Compound & Space group & System & Method & Remark & Result \\
\hline
Bi$_2$BrI$_5$ & Cm & sheet, 2-layer-thick film & PBE+D3(BJ) & - & cleaving energy 0.20 J m-2 \\
Mg$_2$ZnCd$_3$SSe$_5$ & P3m1 & - & PBE+D3(BJ) & doubtful: it includes the strain energy of another functional's geometry & formation energy from the elements -0.77 eV atom⁻¹ \\
TiPd2Zn & P4/mmm & (110) surface, 6.8 Å film & PBEsol & - & vacuum work function 4.54 eV \\
HfSSe & P2$_1$/m & sheet, 1L nanosheet & r2SCAN+D3(BJ) & - & cleaving energy 0.32 J m-2 \\
ε-titanium dihydride & I4/mmm & - & RPBE & - & average DOS within approximately ±0.4 eV of the Fermi level 0.426 states/eV per atom \\
Mn2ZnAl & P4/mmm & (110) surface, 7.7 Å film & PBEsol & - & magnetic moment 1.46 μB/atom \\
GaAlN$_2$ & P3m1 & neutral Ga$_{\mathrm{i}}$, 36-atom simulation cell & rSCAN & - & theoretical widest band gap in the vicinity of the Fermi level 1.990 eV; theoretical energy gap between occupied and unoccupied states 0.000 eV \\
Bi4S3Se3 & C2/m & sheet, 1 layer & PBE+D3 & - & ionization energy 6.18 eV \\
LiGd$_3$Ag$_4$ & Im-3m & - & PBEsol & doubtful: the cell and its end members may not have kept one structure & energy relative to the composition-weighted average of GdAg and LiAg in their Pm-3m forms 62.18 meV atom⁻¹ \\
Ag (elemental silver) & - & (001) film, ~12 Å thick, outermost Ag replaced by Pt & revPBE & - & vacuum work function 5.59 eV \\
Cu$_2$ZnHfS$_4$ & I-4 & neutral Cu$_{\mathrm{Hf}}$, 32-atom simulation cell & PBEsol & - & average outward displacement of the defect's nearest neighbors -0.142 Å; largest atomic shift in the host crystal 0.152 Å \\
Al4PAs3 & Pm & - & RPBE & doubtful & average electron effective mass 0.31 m_e \\
Mg$_3$ZnSi$_2$O$_8$ & P-3m1 & - & vdW-DF & - & average volume per atom 11.2 Å³/atom \\
CdHg$_2$Te$_3$ & P3m1 & Br$_{\mathrm{Te}}$ (next to 4 Hg), site fraction 1/12 & r2SCAN+D3(BJ) & doubtful: it includes the strain energy of another functional's geometry & substitutional energy -0.04 eV \\
NbC (niobium monocarbide) & P6$_3$/mmc & (10-10) surface, slab thickness = 5.4 Å & PBEsol & - & mean nearest-neighbour (NN) spacing 2.134 Å; vertical distance between the film's topmost and bottommost nuclei 3.841 Å; minimum atomic pair distance r$_{min}$ 2.119 Å \\
CaAg & Cmcm & - & PBE+D3(BJ) & - & theoretical band gap 0.00 eV \\
FeI2 & P-3m1 & sheet, 1 layer & rev-vdW-DF2 & not the ground state & vacuum work function 5.14 eV \\
NbW$_3$Se$_8$ & P-6m2 & - & rVV10 & - & average DOS within approximately ±0.4 eV of the Fermi level 0.260 states/eV per atom \\
TiGe2O6 & C222 & - & r2SCAN & - & formation energy from the elements -2.23 eV atom⁻¹ \\
Co4Cu3 & P3m1 & Ni substituting for Cu (site 5 of 6), 16.7% Ni & optB86b-vdW & - & average DOS within approximately ±0.4 eV of the Fermi level 0.886 states/eV per atom; near-E$_F$ spin polarization -51.68 %; net μ$_{spin}$ per cell 12.75 Bohr magnetons; largest atomic spin magnetic moment 1.589 Bohr magnetons \\
InGa3O6 & R3 & - & PBE & - & formation energy from the elements -1.71 eV atom⁻¹ \\
ZnCd7S4Se3Te & Pm & - & PBE & - & formation energy from the elements -0.62 eV atom⁻¹ \\
tetragonal tungsten disilicide & - & Sn$_{\mathrm{Si}}$, site fraction 1/18 & PET-OMat-S (machine-learned potential) & - & substitutional energy 2.24 eV \\
CdSe (cadmium selenide) & - & (110) film, ~9 Å thick, outermost Se replaced by Te & r2SCAN & - & ionization energy 5.54 eV \\